Calculated properties

[HSE] ZnGeN2 in Pmc21: n-type Fermi surface complexity factor Nv*K* from HSE06 = 1, HSE06 electron effective mass along the lightest direction = 0.21 mₑ, me* (HSE06, heaviest direction) = 0.24 mₑ, minimum vertical separation between the two lowest conduction bands near the CBM (HSE06) = 2.04 eV, assured electron Fermi-surface complexity factor Nv*K* at the HSE06 level = 1, assured conduction-band density of states effective mass at the HSE06 level = 0.22 mₑ
[Meep, on r2SCAN+rVV10] AgRh2Ir3Sb4Te8 in P-3, gap: HSE06, wavelength: 365, period: 100, width: 30, height: 150: wire-grid ER (365 nm) = 43.5 dB, TM transmittance of the wire grid at 365 nm = 62 %